Simulation summary

TiTaAl4 (space group Amm2), (010) surface, 7.8 Å film
functional: DFT-PBEsol
E_surf: 1.96 J m⁻²

H2FeO2 (space group P-3m1, trigonal), 2D sheet, 3L
functional: rev-vdW-DF2
out-of-plane distance between the outermost atoms: 13.47 angstrom
mean interlayer distance: 4.663 angstrom

bcc iron (111), 9.8 Å thick layer
functional: CHGNet 0.3.0 (machine-learned potential)
E_surf: 1.72 J m⁻²
experimental value: Fe (Im-3m): mean surface energy 2.1 J/m² (generally measured just below the melting point)

ScTaNb2Re2 (space group Imm2, orthorhombic)
functional: DFT-r2SCAN
DOS near E_F (about ±0.4 eV): 0.479 states/eV per atom
enthalpy of mixing ΔH_mix from the Cm end members ScNb3Re2 and ScTa3Re2: 17.07 meV/atom

VSe2, Nb substituting for V in a sheet, under +1.5% of biaxial strain in its plane, 8.33% Nb
functional: DFT-PBEsol
remark: not the ground state
out-of-plane distance between the outermost atoms: 3.179 angstrom
average nearest-neighbor distance at the 6-coordinate dopant site: 2.557 angstrom
relative variation of the area per atom: 0.000 %

InGa3O6 (space group Pc)
functional: DFT-PBE
mean separation ⟨d⟩ between indium and its 6 closest neighbors: 2.214 angstrom
mean separation ⟨d⟩ between gallium and its 6 closest neighbors: 2.048 angstrom

boron phosphide (BP), (110)-oriented film, ~11 Å thick, outermost P replaced by As
functional: vdW-DF-C09
electron affinity χ: 4.92 eV

CaCuP (11-20) (space group P6_3/mmc, hexagonal), 6.0 Å thick layer
functional: optB88-vdW
remark: doubtful: it includes the strain energy of another functional's geometry
E_surf: 1.41 J m⁻²